When a Hf_Sc center in Al3Sc (scandium trialuminide) [Pm-3m] is calculated with RPBE on r2SCAN geometries (remark: not checked against measurements), the heat of solution of hafnium (references: bulk Hf and bulk Sc) is 0.22 eV.

When an additional zinc atom in the amorphous Al2O3 matrix (net charge +2, Fermi energy at midgap, cell average over ground-state sites) is calculated with HSE06 on r2SCAN geometries (remark: not checked against measurements; a learned potential made the glass), the solution energy with a gas-phase Zn atom as reference is -1.08 eV.

We ran HSE06 on r2SCAN geometries on an additional rhodium atom in the amorphous SiO2 matrix (net charge +1, Fermi energy at midgap, cell average over ground-state sites) (remark: not checked against measurements; a learned potential made the glass) and found that its solution energy with a gas-phase Rh atom as reference is -1.61 eV.

We ran rev-vdW-DF2 on r2SCAN+rVV10 geometries on one Kr atom in amorphous SiOCN with 11% H (modelled as Si40O40N18C10H14) (at one cell's lowest site, centred 2.87 Å from the nearest atom of the undisturbed glass, closest contact Kr to H 2.88 Å) (remark: not checked against measurements; the glass is a bond-switching model) and found that its ΔE_sol (free gas → dissolved state, negative if exothermic) is -0.35 eV.

When an excess Mg atom dissolved in porous OSG (SiCOH) at two methyl groups per three Si (net charge +1, Fermi energy at midgap, cell average over ground-state sites) is calculated with HSE06 on r2SCAN geometries (remark: not checked against measurements; the glass is a bond-switching model), the solution energy with a gas-phase Mg atom as reference is -0.80 eV.

We ran r²SCAN on a Br_i center in TiSi2 (titanium disilicide) [Fddd] (energetically most favorable site, Br dislodges Si and takes its place, 5 Ti and 10 Si around Br, host Si moved off regular sites, for HBr decomposing to dissolved Br and free H2) (remark: not checked against measurements) and found that its dissolution energy neglecting zero-point vibrations is 4.48 eV and its heat of solution with zero-point correction is 4.49 eV.

When an additional indium atom in the amorphous Si2N2O matrix (net charge +3, Fermi energy at midgap, cell average over ground-state sites) is calculated with PBEsol on r2SCAN geometries (remark: not checked against measurements; a learned potential made the glass; the guest binds to a flaw of the glass in some cells), the E_sol vs. bulk In is 5.11 eV and the solution energy with a gas-phase In atom as reference is 2.38 eV.

We ran PBEsol on r2SCAN geometries on a Ti_i center in NiSi (nickel monosilicide) [Pnma] (remark: not checked against measurements; it pushes an atom of Ni off its site) and found that its impurity formation energy of Ti with μ_Ti = E_bulk(Ti) is 1.81 eV.